{"formula": "Hg2AsBr", "sg": "Pmma", "xc": "r²SCAN+rVV10", "m*_h,b [m₀]": 0.18, "c-axis hole mass m_h,c [m₀]": 2.8, "m_h* along a [m₀]": 3.1}
{"formula": "Pd8Al2S", "sg": "C2/m", "xc": "r²SCAN", "mean Bader charge on palladium atoms [e]": -0.44, "mean Bader charge on aluminum atoms [e]": 1.94, "mean Bader charge on sulfur atoms [e]": -0.38}
{"formula": "BaTaO2N", "sg": "P4/mmm", "xc": "r²SCAN", "ΔE(VB1–VB2) [eV]": 0.20}
{"formula": "La₂RuAu₃Al₄", "sg": "P4̄m2", "xc": "r²SCAN", "mean atomic volume [Å³ per atom]": 20.1}